At the DFT (PBEsol) level, the band of the rock of CH3 bonded to C (mixed with the skeletal bend at O bonded to two Al and C; skeletal bend at Al bonded to C and three O; the 5th highest in wavenumber of 5 such; 3 modes per cell) at the reacting site after the step O-SiMe3* + [AlMe2(OiPr)]2 → O-Al2Me3(OiPr)2* + SiMe4 (earlier: SiMe3(NMe2) binds at O-H and loses NMe2 as HNMe2) on OH-terminated α-cristobalite SiO$_2$(101) with 4.9 single Si-OH groups per nm² (in-plane cell area of 1.6 nm²) (remark: not checked against measurements; the product may have lower forms; less sure, as it couples to atoms that were held; rough, from few k-points) shows an I$_{IR}$ per cell (in-plane, x + y) of 57 km/mol.